Simulation summary

Calculations on K2CdPdF6 (space group Fm-3m) with r²SCAN yield an E_form of -2.38 eV/atom.

With r2SCAN+rVV10, we obtain for C12H10CrO6 (space group P21, No. 4) an E_form of -0.36 eV/atom.